Calculated properties

When AlGa5P6 [No. 21] ((001) in-plane biaxial strain of -1.2%) is calculated with DFT (r2SCAN), the effective mass of electrons is 0.33 m_e. When ZnHg2Te3 [No. 5] ((001) in-plane biaxial strain of +1%) is calculated with DFT (PBE) (remark: doubtful), the effective mass of electrons is 0.24 m_e. We ran PBEsol+U on chalcopyrite zinc silicon arsenide ((100) in-plane biaxial strain of -2%) and found that its effective mass of electrons is 0.34 m_e. We ran PBE+D3(BJ) on CaMg3H8 [Immm] (at 1.5 GPa) and found that its effective mass of electrons is 0.63 m_e. When SnTiCa2O6 [No. 99] is calculated with DFT (r2SCAN), the effective mass of electrons is 0.72 m_e. When beta-tridymite SiO2 [P63/mmc] is calculated with DFT (PBE), the effective mass of electrons is 0.57 m_e. As measured, SiO2 (amorphous) has an electron mass of 0.5 m_e (film, tunnelling effective mass, thermally grown thin oxide, Fowler-Nordheim tunnelling). When MnCdTe2 [No. 156] is calculated with PW91 (remark: not the ground state; doubtful: the gap is so narrow that the bands may be inverted), the effective mass of electrons is 1.25 m_e. We ran DFT (PBE) on YGaSc2Al2N6 [C2] (at 6 GPa) (remark: doubtful) and found that its effective mass of electrons is 0.40 m_e.